Relaxed structures from a DFT study of the aqueous equilibrium [Ru(C2O4)2(H2O)2]⁻ ⇌ [Ru(C2O4)2(OH)(H2O)]²⁻ + H⁺; ligand, in any protonation state: oxalate

They can include metastable forms and fragments. Learned potentials proposed many of the starting structures.

A dissolved species (4 C, 3 H, 10 O and 1 Ru atoms, charge -2, doublet), relaxed in B3LYP-D4 in a continuum of water:
18
pbc="F F F"
Ru -0.159 -0.281 -0.321
O 1.48 -1.489 -0.097
C 1.67 -1.928 1.101
O 2.603 -2.653 1.444
C 0.605 -1.467 2.144
O -0.311 -0.692 1.675
O 0.683 -1.838 3.315
O 0.83 1.484 0.18
C 0.124 2.556 0.132
O 0.541 3.698 0.335
C -1.385 2.323 -0.209
O -1.7 1.097 -0.438
O -2.167 3.275 -0.246
O 0.13 0.139 -2.394
O -1.292 -1.802 -0.782
H -0.541 0.751 -2.743
H 0.077 -0.652 -2.958
H -1.189 -2.522 -0.139

A dissolved species (4 C, 5 H, 11 O and 1 Ru atoms, charge -2, doublet), relaxed in B3LYP-D4 in a continuum of water:
21
pbc="F F F"
Ru 0.472 0.312 -0.312
O 1.671 0.7 1.294
C 1.504 1.867 1.814
O 2.117 2.299 2.789
C 0.431 2.752 1.106
O -0.146 2.201 0.088
O 0.187 3.883 1.518
O -0.958 -0.323 1.089
C -1.843 -1.254 1.02
O -2.624 -1.532 1.941
C -1.922 -2.06 -0.289
O -2.725 -1.641 -1.162
O -1.145 -3.047 -0.401
O 1.835 0.929 -1.552
O -0.78 0.097 -2.048
O 1.146 -1.68 -0.606
H 2.433 1.562 -1.122
H -0.301 -0.321 -2.782
H -1.583 -0.459 -1.906
H 0.407 -2.341 -0.515
H 1.825 -1.943 0.037

A dissolved species (4 C, 3 H, 10 O and 1 Ru atoms, charge -2, doublet), relaxed in B3LYP-D4 in a continuum of water:
18
pbc="F F F"
Ru -0.069 -0.459 0.066
O -0.48 -0.053 2.05
C -1.049 1.072 2.302
O -1.39 1.461 3.422
C -1.297 1.968 1.046
O -0.87 1.464 -0.055
O -1.854 3.062 1.166
O 1.816 0.344 0.046
C 2.355 0.419 -1.12
O 3.477 0.871 -1.353
C 1.469 -0.115 -2.29
O 0.313 -0.57 -1.934
O 1.883 -0.084 -3.447
O -2.046 -1.297 0.023
O 0.638 -2.243 0.413
H -2.426 -1.336 -0.871
H -2.055 -2.217 0.34
H 1.584 -2.289 0.197

A dissolved species (4 C, 3 H, 10 O and 1 Ru atoms, charge -2, doublet), relaxed in B3LYP-D4 in a continuum of water:
18
pbc="F F F"
Ru 0.297 -0.025 -0.305
O -0.972 -0.016 -1.917
C -1.757 -1.037 -1.99
O -2.598 -1.215 -2.871
C -1.582 -2.084 -0.847
O -0.692 -1.784 0.033
O -2.274 -3.104 -0.831
O 1.399 0.021 1.444
C 0.835 0.582 2.454
O 1.345 0.716 3.568
C -0.61 1.117 2.181
O -1.051 0.882 0.997
O -1.229 1.702 3.072
O 1.217 1.853 -0.699
O 1.627 -1.006 -1.353
H 1.608 1.93 -1.586
H 2.499 -0.587 -1.271
H 1.936 2.057 -0.076

A dissolved species (4 C, 1 H, 9 O and 1 Ru atoms, charge -2, quartet), relaxed in B3LYP-D4 in a continuum of water:
15
pbc="F F F"
Ru -0.312 0.102 -0.744
O -0.954 -1.854 -0.819
C -1.648 -2.278 0.183
O -2.125 -3.402 0.299
C -1.853 -1.204 1.298
O -1.312 -0.056 1.017
O -2.473 -1.458 2.32
O 0.132 2.076 -0.47
C 1.247 2.401 0.106
O 1.599 3.563 0.294
C 2.163 1.216 0.578
O 1.72 0.045 0.349
O 3.235 1.496 1.132
O 0.367 0.088 -2.525
H 0.213 -0.736 -3.018

A dissolved species (4 C, 3 H, 10 O and 1 Ru atoms, charge -2, quartet), relaxed in B3LYP-D4 in a continuum of water:
18
pbc="F F F"
Ru -0.056 -0.525 -0.294
O 1.524 -1.554 0.541
C 2.209 -0.927 1.437
O 3.221 -1.351 1.986
C 1.629 0.477 1.811
O 0.583 0.814 1.127
O 2.156 1.16 2.681
O -1.728 0.556 -0.809
C -1.64 1.564 -1.612
O -2.572 2.331 -1.853
C -0.25 1.771 -2.314
O 0.663 0.952 -1.984
O -0.144 2.702 -3.127
O -1.365 -1.616 1.688
O -0.483 -1.909 -1.56
H -0.689 -1.869 2.337
H -1.192 -1.671 -2.18
H -1.866 -0.909 2.125

A dissolved species (4 C, 5 H, 11 O and 1 Ru atoms, charge -2, quartet), relaxed in B3LYP-D4 in a continuum of water:
21
pbc="F F F"
Ru 0.146 0.34 -0.209
O 2.013 1.192 0.115
C 3.022 0.578 -0.397
O 4.192 0.949 -0.34
C 2.647 -0.749 -1.134
O 1.377 -1.006 -1.137
O 3.51 -1.448 -1.649
O -3.122 0.44 1.595
C -2.578 -0.684 1.453
O -2.104 -1.418 2.358
C -2.471 -1.207 0.006
O -1.516 -0.741 -0.735
O -3.306 -2.017 -0.409
O -0.059 1.387 -2.508
O 0.615 -1.048 1.852
O -0.776 1.763 0.65
H -1.687 1.544 0.944
H -0.286 -1.277 2.174
H -0.992 1.609 -2.657
H 0.396 2.244 -2.494
H 0.979 -0.45 2.522

A dissolved species (4 C, 3 H, 10 O and 1 Ru atoms, charge -2, quartet), relaxed in B3LYP-D4 in a continuum of water:
18
pbc="F F F"
Ru -0.52 -0.06 0.097
O 1.284 -0.806 -0.546
C 1.255 -1.97 -1.112
O 2.226 -2.557 -1.573
C -0.17 -2.613 -1.177
O -1.092 -1.904 -0.615
O -0.339 -3.701 -1.717
O 0.291 1.612 0.987
C 0.616 2.643 0.281
O 1.219 3.619 0.728
C 0.177 2.612 -1.226
O -0.437 1.564 -1.599
O 0.452 3.593 -1.933
O -2.298 0.453 0.631
O 0.01 -1.444 2.253
H -2.355 1.357 0.983
H -0.843 -1.54 2.705
H 0.524 -0.86 2.833

A dissolved species (4 C, 3 H, 10 O and 1 Ru atoms, charge -2, quartet), relaxed in B3LYP-D4 in a continuum of water:
18
pbc="F F F"
Ru 0.314 0.175 0.482
O 0.938 2 -0.252
C 0.515 2.322 -1.428
O 0.83 3.334 -2.047
C -0.489 1.293 -2.044
O -0.703 0.257 -1.298
O -0.998 1.493 -3.14
O 1.625 -1.588 -0.375
C 1.089 -2.719 -0.157
O 1.506 -3.818 -0.554
C -0.227 -2.699 0.7
O -0.615 -1.542 1.125
O -0.818 -3.75 0.944
O -1.665 1.635 1.381
O 1.358 0.3 2.09
H -1.521 2.504 0.973
H 1.335 -0.499 2.643
H -2.473 1.303 0.957

A dissolved species (4 C, 3 H, 10 O and 1 Ru atoms, charge -2, quartet), relaxed in B3LYP-D4 in a continuum of water:
18
pbc="F F F"
Ru 0.389 -0.381 -0.148
O 0.939 0.908 1.367
C 0.436 0.792 2.549
O 0.609 1.605 3.457
C -0.429 -0.495 2.798
O -0.571 -1.261 1.794
O -0.902 -0.671 3.93
O -0.182 -1.376 -1.849
C -1.343 -1.067 -2.327
O -1.884 -1.616 -3.28
C -2.047 0.117 -1.585
O -1.388 0.575 -0.57
O -3.132 0.536 -1.973
O 1.332 1.394 -1.807
O 2.024 -1.387 0.065
H 2.274 1.183 -1.91
H 1.327 2.246 -1.343
H 2.549 -1.104 0.832

A dissolved species (4 C, 3 H, 10 O and 1 Ru atoms, charge -2, quartet), relaxed in B3LYP-D4 in a continuum of water:
18
pbc="F F F"
Ru 0.158 0.316 -0.442
O -1.512 1.489 0.654
C -2.673 0.988 0.508
O -3.722 1.41 1.014
C -2.74 -0.287 -0.404
O -1.623 -0.644 -0.931
O -3.814 -0.865 -0.579
O 0.52 -0.753 1.301
C 1.616 -0.44 1.906
O 1.998 -0.91 2.973
C 2.488 0.63 1.166
O 2.005 1.032 0.03
O 3.541 1.021 1.654
O 1.244 -1.752 -1.464
O 0.002 1.272 -2.135
H 1.131 -2.477 -0.828
H 0.72 -2.018 -2.236
H 0.659 1.986 -2.187

A dissolved species with 12 outer waters (4 C, 27 H, 22 O and 1 Ru atoms, charge -2, doublet), relaxed in B3LYP-D4 in a continuum of water:
54
pbc="F F F"
Ru -0.247 0.225 -0.194
O -0.423 0.535 1.834
C -0.979 1.629 2.222
O -1.213 1.937 3.391
C -1.355 2.593 1.057
O -1.056 2.145 -0.106
O -1.892 3.679 1.287
O 1.656 1.007 -0.32
C 2.094 1.161 -1.511
O 3.212 1.591 -1.814
C 1.096 0.759 -2.636
O -0.049 0.319 -2.221
O 1.4 0.865 -3.822
O -2.215 -0.562 -0.035
O 0.451 -1.602 -0.095
H -2.722 -0.638 -0.89
H -2.19 -1.456 0.374
H 1.432 -1.652 -0.022
O 2.727 -2.144 3.049
H 1.753 -2.036 3.194
H 2.939 -3.019 3.408
O -1.336 -0.122 5.333
H -0.901 -0.834 4.82
H -1.3 0.636 4.711
O 3.677 1.917 -5.07
H 3.415 1.841 -5.999
H 2.914 1.556 -4.569
O -3.494 -0.583 -2.37
H -2.838 -1.034 -2.969
H -4.339 -1.044 -2.477
O -3.029 2.214 -2.182
H -2.347 2.246 -1.483
H -3.232 1.261 -2.28
O -1.415 -1.562 -3.748
H -1.08 -2.311 -3.197
H -0.907 -0.802 -3.391
O 3.194 -1.877 0.358
H 3.508 -2.728 0.019
H 3.08 -2.017 1.331
O -1.394 -2.882 1.297
H -1.55 -3.794 1.01
H -0.596 -2.566 0.789
O 4.918 2.22 0.289
H 5.689 2.631 -0.129
H 4.314 2.004 -0.459
O -0.298 -3.379 -2.006
H -0.019 -2.722 -1.313
H -0.933 -3.954 -1.554
O 0.04 -1.697 3.403
H -0.496 -2.323 2.872
H -0.057 -0.857 2.898
O -2.507 4.959 3.686
H -2.829 5.811 3.356
H -2.271 4.454 2.876

A dissolved species with 12 outer waters (4 C, 27 H, 22 O and 1 Ru atoms, charge -2, doublet), relaxed in B3LYP-D4 in a continuum of water:
54
pbc="F F F"
Ru 0.051 -0.806 0.193
O -0.039 -0.331 2.209
C -0.533 0.821 2.476
O -0.687 1.278 3.613
C -0.949 1.656 1.226
O -0.676 1.121 0.092
O -1.494 2.754 1.376
O 1.901 -0.034 -0.128
C 2.297 -0.056 -1.347
O 3.384 0.401 -1.724
C 1.305 -0.681 -2.369
O 0.199 -1.093 -1.85
O 1.593 -0.736 -3.562
O -1.909 -1.576 0.419
O 0.772 -2.639 0.387
H -2.607 -0.969 0.01
H -1.936 -2.427 -0.093
H 0.654 -2.932 1.314
O 4.457 2.084 0.217
H 5.111 1.584 0.728
H 4.132 1.449 -0.464
O 2.2 2.624 1.783
H 3.01 2.448 1.25
H 2.389 3.45 2.252
O -1.127 2.702 -2.987
H -1.609 3.174 -2.26
H -1.327 3.204 -3.791
O 3.116 -3.081 -0.841
H 2.248 -2.947 -0.372
H 3.119 -4.016 -1.09
O 0.229 -2.915 3.263
H 0.29 -1.946 3.141
H -0.739 -3.067 3.196
O 4.732 0.266 -4.154
H 4.175 0.275 -3.345
H 4.152 -0.102 -4.838
O -2.092 0.135 -2.964
H -1.325 -0.387 -2.651
H -1.75 1.062 -3.014
O -1.571 3.765 4.497
H -1.273 2.908 4.115
H -1.428 3.668 5.449
O -1.321 -3.909 -0.808
H -1.585 -4.692 -0.303
H -0.448 -3.633 -0.424
O -3.609 0.04 -0.741
H -4.458 -0.376 -0.952
H -3.124 0.114 -1.61
O -2.438 3.931 -0.921
H -2.101 3.507 -0.093
H -3.379 3.7 -0.953
O -2.549 -2.824 2.849
H -3.039 -3.617 2.581
H -2.394 -2.331 2.013
